First-principles data

compound, space group, case, method, mean density of states in a window of roughly ±0.4 eV centred on E_F [states/eV per atom]
BaCo2Si2, No. 139, "Ga on the Si site (Ga_Si), 1/10 substitution", SOGGA, 0.466